First-principles data

Calculations on In2AlP2Sb in No. 44 (-2% biaxial strain in the (001) plane) with WC yield an elastic strain energy of 5.947 meV atom⁻¹ and a mean in-plane stress (negative in compression) of -1.816 GPa.
Calculations on RbNa5S6 in No. 38 (+1.5% biaxial strain in the (010) plane) with PET-OMat-S+D3(BJ) (machine-learned potential) yield an elastic strain energy of 1.520 meV atom⁻¹ and a mean in-plane stress (negative in compression) of 0.648 GPa.
Calculations on Ni4GeSi3 in No. 38 (-0.75% biaxial strain in the (001) plane) with MACE-MPA-0 (machine-learned potential) yield an elastic strain energy of 1.152 meV atom⁻¹ and a mean in-plane stress (negative in compression) of -2.083 GPa.
Calculations on NaLiTaVO6 in No. 146 (-2.4% biaxial strain in the (11-20) plane) with LDA yield an elastic strain energy of 10.17 meV atom⁻¹ and a mean in-plane stress (negative in compression) of -6.433 GPa.
Calculations on MgIn2HfO6 in P-3m1 (+1.5% uniaxial strain along [11-20]) with PBEsol yield an elastic strain energy of 1.025 meV atom⁻¹ and an axial stress under uniaxial loading (tensile positive) of 1.784 GPa.
Calculations on LaZr3Si4 in No. 6 (-2.25% biaxial strain in the (001) plane, other dimensions held) with PET-MAD-S 1.6 (machine-learned potential) yield an elastic strain energy of 16.16 meV atom⁻¹ and a mean in-plane stress (negative in compression) of -6.207 GPa.
With r2SCAN, we obtain for Ga8SnGeO16 in No. 2 (-3% biaxial strain in the (010) plane, other dimensions held) (remark: doubtful: two programs disagree under PBEsol) an elastic strain energy of 31.34 meV atom⁻¹.
Calculations on BaSrZr2O6 in No. 123 (-1% biaxial strain in the (001) plane) with PET-OMAD-S (machine-learned potential) yield an elastic strain energy of 3.282 meV atom⁻¹ and a mean in-plane stress (negative in compression) of -3.745 GPa.